N diffusion along the coincidence interface of Cu(111) with N-terminated wurtzite AlN(000-1), matched at 13:9 surface cells, rotated by 13.9°, AlN strained by -2.2% and -2.2%
functional: r²SCAN
remark: this method missed its lab check; an idealized interface; the cell's two interfaces act on each other across the thin layer
segregation energy, E_seg, with respect to the most stable bulk site in Cu (negative for attraction): -0.55 eV

Ti diffusion along the coincidence interface of Cu(111) with Ti-terminated TiN(111), matched at 4:3 surface cells, rotated by 30°, TiN strained by -2.4% and -2.4%
functional: RPBE
remark: the same calculation in r2SCAN missed its lab check; an idealized interface
segregation energy, E_seg, with respect to the most stable bulk site in Cu (negative for attraction): -0.21 eV

Au diffusion along the Σ11 [1-10] symmetric tilt boundary with a (113) boundary plane in fcc Cu
functional: r²SCAN
remark: this method missed its lab check
segregation energy, E_seg, with respect to the most stable bulk site in Cu (negative for attraction): -0.26 eV

Ge diffusion along the Cu(111)/Ta-terminated WC-type TaN(0001) coincidence interface, matched at 4:3 surface cells, rotated by 30°, TaN strained by -0.6% and -0.6%
functional: RPBE
remark: the same calculation in r2SCAN missed its lab check; an idealized interface
segregation energy, E_seg, with respect to the most stable bulk site in Cu (negative for attraction): -0.40 eV

Ti diffusion along the Cu(111)/Si-terminated 3C-SiC(111) coincidence interface, matched at 13:9 surface cells, rotated by 13.9°, SiC strained by -1.4% and -1.4%
functional: RPBE
remark: the same calculation in r2SCAN missed its lab check; an idealized interface
segregation energy, E_seg, with respect to the most stable bulk site in Cu (negative for attraction): -0.88 eV

niobium interfacial diffusion at the coincidence-lattice interface of Cu(111) against Si3N4(0001) in its β phase, matched at 9:1 surface cells, rotated by 0°, Si3N4 strained by -0.3% and -0.3%
functional: RPBE
remark: the same calculation in r2SCAN missed its lab check; an idealized interface
segregation energy, E_seg, with respect to the most stable bulk site in Cu (negative for attraction): -0.57 eV